Simulation summary

## Ba₂La₂CuO₆ (I4/mmm)
PET-OMat-S (machine-learned potential) results
volume: 17.6 Å³/atom